Computed values

* 2H-WS2, Nb dopant on a W site, 2H polytype, at the measured lattice, charge -1, atom: W with 6 S at 2.40 Å, 3.2 Å from the defect: HSE06 ΔSCF on r²SCAN geometries (remark: such values missed their lab check, which had only other elements) change in tungsten 4f binding energy from its perfect-crystal value -0.54 eV
* monolayer of NbOCl2 isostructural with NbOI2, at +4% strain along the metal-oxygen chain axis with the other axis held, relaxed from a polar start: HSE06 on r²SCAN+rVV10 geometries (remark: not checked against measurements) in-plane 2D polarization 234 pC/m, cation effective charge over the full polar displacement 8.3 e